Computed values

When V2O11Se2 [#15] is calculated with r2SCAN+rVV10, the formation energy from the elements is -1.5 eV per atom.